First-principles data

## bismuth orthoborate (No. 14)
DD-RSH-CAM with spin-orbit coupling results
calculated band-gap energy: 5.01 eV

## Pd2SnSe3 (P-3m1)
r²SCAN+rVV10 results
magnetic moment per atom: 0.00 μ_B/atom

## Ti<sub>2</sub>SnO<sub>6</sub> (No. 136)
DD-r²SCANH with spin-orbit coupling results
lowest direct band-to-band transition energy minus band gap in DD-r2SCANH: 0.00 eV

## MnFeSi2 (P21), (111) surface
r²SCAN results
surface energy γ: 2.01 J m⁻²

## rubidium ozonide (No. 14)
HSEsol results
remark: the magnetic order is undecided
largest atomic magnetic moment: 0.29 μ_B
μ_0M_s: 0.00 T
energy gain of the FM state over the most stable alternative spin configuration: 0.0 meV per magnetic atom

## Tb<sub>3</sub>ReB<sub>7</sub> (No. 63)
r²SCAN results
E<sub>form</sub>: -0.67 eV per atom

## stannite Cu<sub>2</sub>CdSiTe<sub>4</sub>
r²SCAN results
mass per unit volume: 5.78 g/cm3
decomposition energy (negative if stable): 10 meV/atom
cohesive energy per atom: 3.06 eV per atom
experiment: density = 5.86 g/cm³ (stannite, 300 K, X-ray)

## Ba<sub>3</sub>Sr<sub>4</sub>O<sub>7</sub> (No. 166), element: Ba
harmonic phonons in HSE06 (as a correction to r²SCAN's) results
wavenumber of the lowest-lying q = 0 optical phonon at the HSE06 level (negative for an unstable mode): 39 cm-1
ω<sub>max</sub>(Γ) (HSE06, no LO-TO splitting): 444 cm-1
wavenumber of the softest cell-doubling phonon with the HSE06 hybrid functional (negative when imaginary): 22 cm-1
largest imaginary phonon frequency (HSE06, given as negative, 0 if none): 0 cm-1
phonon ω<sub>max</sub> (HSE06): 447 cm-1
mean phonon wavenumber at the HSE06 level: 192 cm-1